First-principles data

crystal; symmetry; functional; shear modulus [GPa]; Young's modulus [GPa]; expt.
tetragonal La₂NiO₄; #138; r2SCAN+U; 54; 143; -
tetragonal Cu₂BeSiS₄; #82; r2SCAN; 48; 122; -
rhombohedral BaW₆Br₃Cl₁₁; #146; r2SCAN; 4; 10; -
tetragonal Ag₁₀In₆P₇; #115; r2SCAN; 25; 67; -
monoclinic AcRh₃O₆; #12; r2SCAN; 60; 157; -
cubic NiRh₃Si₈; #221; r2SCAN; 49; 133; -
monoclinic ZrO2; P21/c; r2SCAN; 92; 237; shear modulus = 97 GPa (baddeleyite), Young's modulus = 240 GPa (monoclinic, ceramic)
Sr14Ge11N6; Pmmn; r2SCAN+rVV10; 35; 86; -
CdGaAsSe; P3m1; r2SCAN; 28; 73; -
tetragonal K₃CuO₂; #92; r2SCAN+U; 13; 34; -
monoclinic ordered Hf₁.₅Zr₀.₅NbAl; #6; r2SCAN; 48; 127; -
Ge4S5; I4/m; r2SCAN+rVV10; 34; 86; -
hexagonal Nb₂CN; #194; r2SCAN; 176; 443; -
hexagonal HfAl₃C₃; #194; r2SCAN; 156; 370; -
Ge4Te3Se; P63mc; r2SCAN+rVV10; 21; 51; -
cubic Ta₂ReRh; #225; LDA; 68; 188; -